Crystal; Symmetry; Method; Result
NiPd6Zn2; P42/mnm; r²SCAN; "ρλ product along the least favorable axis 19.6 ×10⁻¹⁶ Ω m²; current spin polarisation P 42 %"
SrGaF6; R-3m; r²SCAN; local magnetic moment on F 0.16 μ_B
ScZrRuPd; F-43m; r²SCAN; "mean Bader atomic volume of scandium 10.3 Å³; mean Bader atomic volume of zirconium 13.8 Å³; mean Bader atomic volume of ruthenium 24.0 Å³; mean Bader atomic volume of palladium 21.8 Å³"
Sr2RuRh3Si4; P-4m2; r²SCAN; "shear modulus μ 70.5 GPa; elastic modulus 168 GPa; Poisson's ratio ν 0.19; crystal density 6.41 g/cm3; bulk modulus 76.8 GPa; universal anisotropic index 1.2"
monazite lanthanum chromate(V); -; r²SCAN+U; electron effective mass 4.90 m0
Sc2Ni3CuSi4; P-4m2; r²SCAN; "absorptive part of the interband relative permittivity at 3 eV 14; absorptive part of the interband relative permittivity at 5 eV 7.6"
CoBO3; R-3c; r²SCAN+U; cell volume per atom 7.8 A^3/atom
FeCo2Zn; P4/mmm; r²SCAN; "absorptive part of the interband relative permittivity at 3 eV 15; absorptive part of the interband relative permittivity at 5 eV 6.3"